Simulation summary

At the DFT (PBEsol) level, In_{Co}-v_{Co} in hcp cobalt metal (in the lowest-energy configuration along its migration path) (remark: a rival form or path lies close; the same calculation in RPBE missed its lab check) shows a relaxation volume of 4.4 Å³.
At the DFT (r2SCAN) level, Al_{Y}-N_{O} in C-type yttrium(III) oxide (ground-state structure at each charge state q) (remark: not checked against measurements) shows a relaxation volume (charge 0) of -10.3 Å³.
At the hybrid DFT (HSE06) level, Zn_{Cu}-Zn_{Cu} in cuprite dicopper oxide (ground-state structure at each charge state q) (remark: not checked against measurements) shows a relaxation volume (charge 0) of 6.0 Å³, a slope of the formation energy with tensile biaxial strain in the (001) plane (charge 0, minimum over orientations) of -40 meV/%, a slope of the formation energy with tensile biaxial strain in the (001) plane (charge 0, maximum over orientations) of 1 meV/%, a slope of the formation energy with tensile strain under uniaxial stress along [110] (charge 0, minimum over orientations) of -30 meV/% and a slope of the formation energy with tensile strain under uniaxial stress along [110] (charge 0, maximum over orientations) of 3 meV/%.
At the DD-r2SCAN level, Si_{Hf}-W_{Hf} in m-hafnium dioxide (ground-state structure at each charge state q) (remark: not checked against measurements) shows a relaxation volume (charge 0) of -2.7 Å³.
According to DFT (r2SCAN), interstitial P in W (space group Pm-3n) (most stable site, P next to 5 W) (remark: rough, from a coarse k-mesh) has a relaxation volume of 16.6 Å³.
According to hybrid DFT (HSE06), Ga_{Si}-C_{i} in 4H-carborundum (ground-state structure at each charge state q) (remark: not checked against measurements) has a relaxation volume (charge 0) of 14.8 Å³, a slope of the formation energy with tensile biaxial strain in the (001) plane (charge 0) of -451 meV/%, a slope of the formation energy with tensile strain under uniaxial stress along [100] (charge 0, minimum over orientations) of -304 meV/% and a slope of the formation energy with tensile strain under uniaxial stress along [100] (charge 0, maximum over orientations) of -116 meV/%.
According to DFT (PBEsol), the Ni_{i} defect in 3C-gallium(III) phosphide (in the lowest-energy configuration along its migration path) (remark: not checked against measurements) has a relaxation volume (charge 0) of 5.1 Å³.
According to DD-r2SCAN, B_{Ge}-Bi_{Ge} in alpha-germanium (ground-state structure at each charge state q) has a relaxation volume (charge 0) of -5.4 Å³, a slope of the formation energy with tensile biaxial strain in the (001) plane (charge 0) of 32 meV/%, a slope of the formation energy with tensile strain under uniaxial stress along [110] (charge 0, minimum over orientations) of 9 meV/% and a slope of the formation energy with tensile strain under uniaxial stress along [110] (charge 0, maximum over orientations) of 23 meV/%.
At the hybrid DFT (HSE06) level, Be_{In}-Mg_{In} in cubic indium(III) phosphide (space group F-43m, No. 216) (ground-state structure at each charge state q) (remark: the pair may not be bound) shows a relaxation volume (charge -2, Fermi level at the valence band top) of -27.3 Å³, a relaxation volume (charge -2, Fermi level at the conduction band bottom) of -55.7 Å³, a slope of the formation energy with tensile biaxial strain in the (001) plane (charge -2, Fermi level at the valence band top, minimum over orientations) of 103 meV/%, a slope of the formation energy with tensile biaxial strain in the (001) plane (charge -2, Fermi level at the valence band top, maximum over orientations) of 113 meV/%, a slope of the formation energy with tensile strain under uniaxial stress along [110] (charge -2, Fermi level at the valence band top, minimum over orientations) of 49 meV/% and a slope of the formation energy with tensile strain under uniaxial stress along [110] (charge -2, Fermi level at the valence band top, maximum over orientations) of 56 meV/%.
At the hybrid DFT (HSE06) level, Hf_{Si}-P_{Si} in β-trisilicon tetranitride (ground-state structure at each charge state q) (remark: not checked against measurements) shows a relaxation volume (charge +1, Fermi level at the valence band top) of 8.8 Å³, a relaxation volume (charge +1, Fermi level at the conduction band bottom) of 11.0 Å³, a slope of the formation energy with tensile biaxial strain in the (001) plane (charge +1, Fermi level at the valence band top) of -198 meV/%, a slope of the formation energy with tensile strain under uniaxial stress along [100] (charge +1, Fermi level at the valence band top, minimum over orientations) of -148 meV/% and a slope of the formation energy with tensile strain under uniaxial stress along [100] (charge +1, Fermi level at the valence band top, maximum over orientations) of -9 meV/%.
At the DFT (r2SCAN) level, In_{Ga}-v_{N} in wurtzite gallium(III) nitride (space group P63mc, No. 186) (ground-state structure at each charge state q) (remark: not checked against measurements) shows a relaxation volume (charge +2, Fermi level at the valence band top) of 10.7 Å³, a relaxation volume (charge +2, Fermi level at the conduction band bottom) of 22.1 Å³, a slope of the formation energy with tensile biaxial strain in the (001) plane (charge +2, Fermi level at the valence band top) of -247 meV/%, a slope of the formation energy with tensile strain under uniaxial stress along [100] (charge +2, Fermi level at the valence band top, minimum over orientations) of -109 meV/% and a slope of the formation energy with tensile strain under uniaxial stress along [100] (charge +2, Fermi level at the valence band top, maximum over orientations) of -70 meV/%.
According to hybrid DFT (HSE06), Mg on Al's site next to interstitial Cu in alpha-Al2O3 (space group R-3c) (in its lowest form at each charge) (remark: not checked against measurements) has a relaxation volume (charge +1, Fermi level at the valence band top) of 13.7 Å³ and a relaxation volume (charge +1, Fermi level at the conduction band bottom) of 21.9 Å³.
According to hybrid DFT (HSE06), Cd on Zn's site next to a vacancy of Zn in wurtzite ZnO (space group P63mc) (in the lowest form on its migration path) (remark: a rival form or path lies close; not checked against measurements) has a relaxation volume (charge -2, Fermi level at the valence band top) of 8.9 Å³ and a relaxation volume (charge -2, Fermi level at the conduction band bottom) of 3.7 Å³.
At the DD-r2SCAN level, F_{O}-La_{Hf} in hafnon (hafnium orthosilicate) (ground-state structure at each charge state q) (remark: not checked against measurements) shows a relaxation volume (charge 0) of 17.3 Å³, a slope of the formation energy with tensile biaxial strain in the (001) plane (charge 0) of -344 meV/%, a slope of the formation energy with tensile strain under uniaxial stress along [100] (charge 0, minimum over orientations) of -176 meV/% and a slope of the formation energy with tensile strain under uniaxial stress along [100] (charge 0, maximum over orientations) of -150 meV/%.
At the DFT (r2SCAN) level, Zr_{Si}-O_{i} in quartz (silicon dioxide) (space group P3221, No. 154) (ground-state structure at each charge state q) (remark: depends on the cell's size; not checked against measurements) shows a relaxation volume (charge -2, Fermi level at the valence band top) of 38.9 Å³, a relaxation volume (charge -2, Fermi level at the conduction band bottom) of 9.1 Å³, a slope of the formation energy with tensile biaxial strain in the (001) plane (charge -2, Fermi level at the valence band top) of -170 meV/%, a slope of the formation energy with tensile strain under uniaxial stress along [100] (charge -2, Fermi level at the valence band top, minimum over orientations) of -162 meV/% and a slope of the formation energy with tensile strain under uniaxial stress along [100] (charge -2, Fermi level at the valence band top, maximum over orientations) of 24 meV/%.
According to DD-r2SCAN, La_{Hf}-N_{O} in hafnium zirconate (space group Pc, No. 7) (ordered alloy, lowest-energy configuration for each charge state) (remark: not checked against measurements) has a relaxation volume (charge +2, Fermi level at the valence band top) of 17.0 Å³, a relaxation volume (charge +2, Fermi level at the conduction band bottom) of 21.4 Å³, a slope of the formation energy with tensile biaxial strain in the (001) plane (charge +2, Fermi level at the valence band top) of -391 meV/% and a slope of the formation energy with tensile strain under uniaxial stress along [100] (charge +2, Fermi level at the valence band top) of -171 meV/%.
At the DD-r2SCAN level, N on Te's site next to a vacancy of Te in ZnTe (space group F-43m) (in its lowest form at each charge) (remark: not checked against measurements) shows a relaxation volume (charge +1, Fermi level at the valence band top) of -22.4 Å³, a relaxation volume (charge +1, Fermi level at the conduction band bottom) of -5.5 Å³, a slope of the formation energy with tensile biaxial strain in the (001) plane (charge +1, Fermi level at the valence band top, minimum over orientations) of 28 meV/%, a slope of the formation energy with tensile biaxial strain in the (001) plane (charge +1, Fermi level at the valence band top, maximum over orientations) of 83 meV/%, a slope of the formation energy with tensile strain under uniaxial stress along [110] (charge +1, Fermi level at the valence band top, minimum over orientations) of -7 meV/% and a slope of the formation energy with tensile strain under uniaxial stress along [110] (charge +1, Fermi level at the valence band top, maximum over orientations) of 45 meV/%.
According to hybrid DFT (HSE06), N_{O}-Nb_{Sn} in rutile stannic oxide (ground-state structure at each charge state q) (remark: not checked against measurements) has a relaxation volume (charge 0) of 0.0 Å³, a slope of the formation energy with tensile biaxial strain in the (001) plane (charge 0) of -14 meV/% and a slope of the formation energy with tensile strain under uniaxial stress along [100] (charge 0) of -3 meV/%.
According to hybrid DFT (HSE06), Zr_{In}-O_{i} in bixbyite indium sesquioxide (space group Ia-3, No. 206) (ground-state structure at each charge state q) (remark: not checked against measurements) has a relaxation volume (charge +1, Fermi level at the valence band top) of 7.1 Å³, a relaxation volume (charge +1, Fermi level at the conduction band bottom) of 13.1 Å³, a slope of the formation energy with tensile biaxial strain in the (001) plane (charge +1, Fermi level at the valence band top, minimum over orientations) of -96 meV/%, a slope of the formation energy with tensile biaxial strain in the (001) plane (charge +1, Fermi level at the valence band top, maximum over orientations) of -51 meV/%, a slope of the formation energy with tensile strain under uniaxial stress along [110] (charge +1, Fermi level at the valence band top, minimum over orientations) of -54 meV/% and a slope of the formation energy with tensile strain under uniaxial stress along [110] (charge +1, Fermi level at the valence band top, maximum over orientations) of -8 meV/%.
At the DFT (r2SCAN) level, Fe_{Ga}-Li_{i} in beta-gallia (ground-state structure at each charge state q) (remark: not checked against measurements) shows a relaxation volume (charge +1, Fermi level at the valence band top) of 7.8 Å³ and a relaxation volume (charge +1, Fermi level at the conduction band bottom) of 15.0 Å³.
At the DFT (r2SCAN) level, an added Ga atom in cubic cobalt disilicide (space group Fm-3m, No. 225) (in a Co site, the original Co pushed off it) (remark: probably only metastable against splitting into two defects) shows a relaxation volume (192-site supercell) of 13.6 Å³, a distance from the defect atom to the nearest Co atom of 2.43 Å and a Bader charge of the Ga defect atom of -0.29 e.
At the DFT (r2SCAN) level, Be on B's site next to Mg on B's site in BN (space group F-43m) (in its lowest form at each charge) (remark: not checked against measurements) shows a relaxation volume (charge 0) of 12.4 Å³, a slope of the formation energy with tensile biaxial strain in the (001) plane (charge 0, minimum over orientations) of -513 meV/%, a slope of the formation energy with tensile biaxial strain in the (001) plane (charge 0, maximum over orientations) of -399 meV/%, a slope of the formation energy with tensile strain under uniaxial stress along [110] (charge 0, minimum over orientations) of -264 meV/% and a slope of the formation energy with tensile strain under uniaxial stress along [110] (charge 0, maximum over orientations) of -172 meV/%.
At the DD-r2SCAN level, N_{O}-Zr_{La} in hexagonal lanthanum(III) oxide (space group P-3m1, No. 164) (ground-state structure at each charge state q) (remark: not checked against measurements) shows a relaxation volume (charge +3, Fermi level at the valence band top) of 3.7 Å³ and a relaxation volume (charge +3, Fermi level at the conduction band bottom) of 5.2 Å³.
According to DFT (r2SCAN), Ga_{Zr}-N_{O} in monoclinic zirconium oxide (space group P21/c, No. 14) (ground-state structure at each charge state q) (remark: not checked against measurements) has a relaxation volume (charge +4, Fermi level at the valence band top) of 5.6 Å³, a relaxation volume (charge +4, Fermi level at the conduction band bottom) of 6.1 Å³, a slope of the formation energy with tensile biaxial strain in the (001) plane (charge +4, Fermi level at the valence band top) of -67 meV/% and a slope of the formation energy with tensile strain under uniaxial stress along [100] (charge +4, Fermi level at the valence band top) of 65 meV/%.
According to DFT (r2SCAN), Be_{Al}-Ge_{Al} in w-aluminium nitride (ground-state structure at each charge state q) (remark: the pair may not be bound; not checked against measurements) has a relaxation volume (charge -2, Fermi level at the valence band top) of 5.6 Å³, a relaxation volume (charge -2, Fermi level at the conduction band bottom) of -7.9 Å³, a slope of the formation energy with tensile biaxial strain in the (001) plane (charge -2, Fermi level at the valence band top) of -182 meV/% and a slope of the formation energy with tensile strain under uniaxial stress along [100] (charge -2, Fermi level at the valence band top) of -65 meV/%.
At the DFT (r2SCAN) level, C_{N}-N_{O} in sinoite (disilicon dinitride oxide) (ground-state structure at each charge state q) (remark: not checked against measurements) shows a relaxation volume (charge 0) of 0.5 Å³, a slope of the formation energy with tensile biaxial strain in the (001) plane (charge 0) of 74 meV/% and a slope of the formation energy with tensile strain under uniaxial stress along [100] (charge 0) of 99 meV/%.
At the hybrid DFT (HSE06) level, Na on Ga's site in zinc-blende GaAs (space group F-43m) (in its lowest form at each charge) shows a relaxation volume (charge -2, Fermi level at the valence band top) of 14.6 Å³, a relaxation volume (charge -2, Fermi level at the conduction band bottom) of -22.9 Å³, a slope of the formation energy with tensile biaxial strain in the (001) plane (charge -2, Fermi level at the valence band top) of -75 meV/% and a slope of the formation energy with tensile strain under uniaxial stress along [110] (charge -2, Fermi level at the valence band top) of -37 meV/%.
According to DFT (r2SCAN), F migration by the interstitial mechanism in NbC (space group Fm-3m) (at rest F takes a site of C and pushes that atom out, at the highest saddle for diffusion in three dimensions, F next to 1 C and 3 Nb, host C displaced off the lattice sites) (remark: rough, from a coarse k-mesh) has a relaxation volume of 13.6 Å³.
According to hybrid DFT (HSE06), interstitial Be in rutile GeO2 (space group P42/mnm) (in the lowest form on its migration path) (remark: not checked against measurements) has a relaxation volume (charge +2, Fermi level at the valence band top) of 7.2 Å³ and a relaxation volume (charge +2, Fermi level at the conduction band bottom) of 24.1 Å³.
At the DFT (r2SCAN) level, La_{Ca}-Na_{Ca} in alpha-calcium difluoride (ground-state structure at each charge state q) (remark: not checked against measurements) shows a relaxation volume (charge -1, Fermi level at the valence band top) of 15.8 Å³ and a relaxation volume (charge -1, Fermi level at the conduction band bottom) of 5.0 Å³.
According to DFT (r2SCAN), Pt_{Si}-F_{i} in diamond cubic elemental silicon (space group Fd-3m, No. 227) (ground-state structure at each charge state q) has a relaxation volume (charge 0) of 11.3 Å³, a slope of the formation energy with tensile biaxial strain in the (001) plane (charge 0, minimum over orientations) of -129 meV/%, a slope of the formation energy with tensile biaxial strain in the (001) plane (charge 0, maximum over orientations) of -2 meV/%, a slope of the formation energy with tensile strain under uniaxial stress along [110] (charge 0, minimum over orientations) of -130 meV/% and a slope of the formation energy with tensile strain under uniaxial stress along [110] (charge 0, maximum over orientations) of 9 meV/%.
At the DFT (r2SCAN) level, H trapped at a vacancy of C in hexagonal titanium silicocarbide (space group P63/mmc, No. 194) (H adjacent to 6 Ti) (remark: rough, from a coarse k-mesh) shows a relaxation volume of -0.5 Å³.